TiPt (Pnma), (001) surface, 5.4 Å film | GGA-PBEsol | calculated bandgap energy 0.00 eV
AuV2 (0 0 1) surface (#12), film thickness 5.9 Å | GGA-PBEsol | electronic density of states near the Fermi level (within about 0.2 eV) 0.965 states/eV per atom
MgTl2MnF6 (Fm-3m), O substituting for F, 1 in 18 | r2SCAN+rVV10 | net μ_spin per cell 14 μB | maximum local spin moment 4.428 μB
Zn4CdSe4Te (0 1 0) surface (#44), film thickness 6.2 Å | r²SCAN | surface formation energy 0.41 J m⁻²
RuCoNiAl (I-4m2), (100) surface, 3.6 Å film | r²SCAN (remark: doubtful: it includes the strain energy of another functional's geometry) | surface formation energy 2.30 J m⁻²
Li3Tl2Br5 (C2/m) | PET-OMat-S (machine-learned potential) | K0 16 GPa
VNb3Ta2C3 (#156), neutral vanadium vacancy (Vac_V), 36-atom simulation cell, with respect to the elemental phases | HSE (remark: doubtful: it includes the strain energy of another functional's geometry) | ΔEf 4.93 eV
RbAu3Sn (R3m) | TM | volume per atom 27.1 Å³/atom
InGa4Sb5 (I-4), (100) surface, 19.6 Å film | HSE | calculated Eg (direct) 1.201 eV
In4Cu2Au (1 0 0) surface (#12), film thickness 7.1 Å | GGA-PBEsol | surface formation energy 0.95 J m⁻²
Au2Ir2RhRu3Mg8 (#6) | optB88-vdW (remark: doubtful: the average over energy may be far from the value at the Fermi level itself, and can even change the other way) | electronic density of states near the Fermi level (within about 0.4 eV) 0.843 states/eV per atom
Mg2CoBr6 (P-31m), sheet, 2 layers | HSEsol | maximum local spin moment 2.649 μB
Ti2GeO6 (0 0 1) surface (#136), film thickness 17.6 Å | LDA+U (remark: doubtful: it includes the strain energy of another functional's geometry) | surface formation energy 2.41 J m⁻²
Sc3Y4 (1 0 1) surface (#139), film thickness 13.6 Å | GGA-PBEsol | calculated bandgap energy 0.00 eV
Au6BaSi8 (#148), neutral interstitial Ne (Ne_i), 30 atoms/cell | r²SCAN | maximum host-atom displacement 0.625 Å
AgBa2Si (11-20) surface (#160), film thickness 9.1 Å | LDA (VWN) | electronic density of states near the Fermi level (within about 0.2 eV) 0.785 states/eV per atom
BiPb2ScO6 (0 1 0) surface (#14), film thickness 11.7 Å | r²SCAN | EA 4.63 eV
Mo2FeCsO8 (#147), neutral interstitial Cu (Cu_i), 36 atoms/cell | r²SCAN (remark: not the ground state) | maximum host-atom displacement 0.373 Å
Al5RuW2 (#123), Al-site Pb (Pb_Al) (next to 8 Al and 4 W), 1-in-20 replacement | r²SCAN | unit cell dimension a 3.827 Å | length of lattice vector c 8.258 Å | mean distance between the dopant and its 12 nearest neighbours 2.892 Å | ΔV_atom/V_atom 2.306 %
SrAg2Bi2 (P4/nmm), (100) surface, 9.5 Å film | r²SCAN | electronic density of states near the Fermi level (within about 0.2 eV) 0.370 states/eV per atom
Al3CuY3Si2 (10-10) surface (#189), film thickness 5.9 Å | HISS | electronic density of states near the Fermi level (within about 0.2 eV) 0.166 states/eV per atom
Al3Sc2YN6 (#164), neutral Sc vacancy (V_Sc), 48 atoms/cell | HSE (remark: doubtful: the moment doesn't fit the electron count, so bands are partly filled on this k-mesh) | calculated largest energy gap near the Fermi level 0.527 eV | calculated energy gap between occupied and unoccupied states 0.000 eV | net μ_spin per cell 2.5 μB | maximum local spin moment 0.393 μB
Sn2GeS3Se3 (#156), neutral antisite S on the Ge sublattice (S_Ge), 36 atoms/cell | HSE06+D3(BJ) | calculated largest energy gap near the Fermi level 0.958 eV | calculated energy gap between occupied and unoccupied states 0.958 eV
LaBrI2 (Cmcm), sheet, 1 layer | HSE12s | ionization potential 6.96 eV
BaFeO6I (P312), neutral Ba interstitial, 27-atom cell, from the pure elements | GGA-PBEsol (remark: not the ground state) | ΔEf -2.85 eV
GaSiGe2C3N (#6) | HSE | calculated bandgap energy 3.12 eV
TiHfSe3Te (#11), Ti-site Nb (Nb_Ti), 1-in-4 replacement | PET-OMat-S (machine-learned potential) (remark: doubtful: it includes the strain energy of another functional's geometry) | substitution energy 1.01 eV
ZnLiRbO2 (#12) | MACE-MPA-0 (machine-learned potential) | G_Hill 18.36 GPa | Hill-averaged Young's modulus 48.83 GPa | ν (Hill average) 0.330
Ga11AlCr2Ti2 (#42) | GGA-PBEsol | electronic density of states near the Fermi level (within about 0.4 eV) 0.405 states/eV per atom | spin polarization near the Fermi level 4.12 % | maximum local spin moment 1.866 μB | energy relative to the composition-weighted average of TiCrAl6 and TiCrGa6 in their P4/mmm forms -3.984 meV/atom
beta-NiAs2 (1 0 0) surface, film thickness 7.1 Å | r²SCAN | work function 4.95 eV
YCu2O4 (I41/a) | GGA-PBEsol | unit cell dimension a 5.609 Å | length of lattice vector c 9.524 Å
AgCrTi2 (1 1 0) surface (#123), film thickness 6.4 Å | GGA-PBEsol | surface formation energy 2.11 J m⁻²